Formula & Symmetry & Case & Functional & Mean Fermi velocity v$_{F}$ [×10⁵ m/s] \\
\hline
B2 OsAl & - & r2SCAN structure & r2SCAN & 8.43 \\
ScPdZn & Cmcm, No. 63 & r2SCAN structure, axes a < c < b & r2SCAN+SOC & 5.91 \\